Simulation summary

CaPb2O3 (Pmmm) | r²SCAN | ρ 6.67 g cm⁻³ | atomisation energy per atom 4.31 eV atom⁻¹ | Fermi-level density of states 0.098 per eV per atom
Ba5Ta4O15 (P-3m1) | r²SCAN | magnetic moment 0.00 μB/atom
KAuI3 (C2/m) | r2SCAN+rVV10 | theoretical Kane energy EP of the lowest direct interband transition 1.86 eV
PdCdSb (F-43m) | r²SCAN | cell volume per atom 21.9 Å3/atom
CaRh2P2 (I4/mmm) | r²SCAN | ρ 6.57 g cm⁻³ | formation energy ΔEcp relative to the most competing phases 32 meV atom⁻¹ | atomisation energy per atom 5.01 eV atom⁻¹ | Fermi-level density of states 0.63 per eV per atom
In2AlAsTe3 (Pm) | PBE | theoretical energy gap 0.00 eV
Ir2Pt3Al2P (P-42m) | PBE | cell volume per atom 14.9 Å3/atom
K2NaZn3P3 (P-6m2) | r²SCAN | ρ 3.13 g cm⁻³ | formation energy ΔEcp relative to the most competing phases 17 meV atom⁻¹ | atomisation energy per atom 2.49 eV atom⁻¹